Calculated properties

Calculations on ordered Mo$_{0.375}$W$_{0.625}$ (Im-3m, no. 229) with HSE03+SOC yield a density of states within about 0.2 eV of the Fermi energy of 0.387 states/eV per atom.

With hybrid DFT (HSE06), we obtain for Ru$_8$V (I4/mmm, no. 139) a density of states within about 0.2 eV of the Fermi energy of 0.906 states/eV per atom.

Calculations on ordered SnTe$_{0.5}$Se$_{0.5}$ (P-6m2, no. 187) with DFT (PBEsol) yield a density of states within about 0.2 eV of the Fermi energy of 0.214 states/eV per atom and a ⟨v$_F$⟩ of 6.362 10⁵ m/s.

Calculations on RhPtW$_6$ (P4/mmm, no. 123) (at 1.5 GPa) with DFT (PBEsol) yield a density of states within about 0.2 eV of the Fermi energy of 0.875 states/eV per atom.

With LAK, we obtain for Y2Ag (P-62m) (at 1 GPa) a density of states within about 0.2 eV of the Fermi energy of 0.624 states/eV per atom.

Calculations on Hf$_3$S$_4$SeTe (P3m1, no. 156) (+0.8% biaxial strain in the (0001) plane) with r2SCAN+D3(BJ) yield a density of states within about 0.2 eV of the Fermi energy of 0.190 states/eV per atom, a strain energy E$_s$ of 0.966 meV atom⁻¹ and a mean in-plane stress (negative in compression) of 1.023 GPa.

With revTPSS, we obtain for HgPbSe$_2$ (P4/mmm, no. 123) a density of states within about 0.2 eV of the Fermi energy of 0.311 states/eV per atom.

With DFT (r2SCAN), we obtain for Al$_2$Cr$_3$HfC$_2$ (P3m1, no. 156) a density of states within about 0.2 eV of the Fermi energy of 0.577 states/eV per atom, a Voigt–Reuss–Hill shear modulus of 130.0 GPa, a Hill-averaged Young's modulus of 314.4 GPa, a C$_{11}$ of 346.2 GPa, a C$_{12}$ of 83.00 GPa and a C$_{13}$ of 110.9 GPa.